| crystal | system | method | remark | closest approach of the molecule's Hf to any inhibitor H atom [angstrom] | Hf height of the precursor above the pristine layer's top heavy atom [angstrom] | net QTAIM (Bader) charge of the adsorbed species [e] |
|---|---|---|---|---|---|---|
| clean tungsten (110) surface | (cyclopentadienyl)trimethoxohafnium adsorbed on a full inhibitor layer of bis(dimethylamino)dimethylsilane (bound by SiMe2(NMe2)2 → SiC4H12N* + C2H6N*; 1.3 per nm²), 1.48 nm² cell | r2SCAN+rVV10 | - | 3.32 | 2.8 | -0.02 |
| clean molybdenum (110) surface | tetrakis(dimethylamido)hafnium adsorbed on a full inhibitor layer of butanethiol (bound by BuSH → C4H9S* + ½ H2; 5.9 per nm²), 1.54 nm² cell | r2SCAN+rVV10 | - | 3.46 | 4.1 | 0.02 |
| amorphous Si3N4 with 4.3 NH2 and 4.3 NH per nm² | (cyclopentadienyl)tris(dimethylamido)hafnium adsorbed on a full inhibitor layer of pivalic acid (bound by tBuCOOH + NH2* → C5H9O2* + NH3; 3.4 per nm²), 1.16 nm² cell | r2SCAN+rVV10 | one patch of a glass that a learned potential made; the slab has a lower form | 3.39 | 2.8 | 0.01 |